First-principles data

Task: estimate the r²SCAN+rVV10 result for Si₂H₆ adsorbed on freestanding monolayer h-BN (coverage 0.74 × 10¹⁴ cm⁻², molecular state).
Answer: shortest non-bonded adsorbate Si to surface N distance 3.55 Å, largest change in Si-Si bond length on adsorption 0.017 Å and largest-magnitude change in Si-H bond length on adsorption (signed) 0.001 Å